{"compound": "silicon", "space_group": "Fd-3m", "system": "vacancy-type Frank partial with interstitial Zr at its core,, Burgers vector 1/3⟨111⟩, line along ⟨110⟩, fault plane (111), core structure: 5/7 ring, with every atom fourfold, one defect per 15.4 Å of line", "method": "HSE06 on r2SCAN geometries", "remark": "the same calculation in r2SCAN missed its lab check", "segregation energy from the bulk (charge state +1) to the dislocation core (charge state 0), Fermi level at mid-gap, sign chosen so that positive means attraction [eV]": 1.78, "binding energy to the dislocation in charge state +1 (positive = attractive) [eV]": 1.55, "binding energy to the dislocation in charge state 0 (positive = attractive) [eV]": 2.15}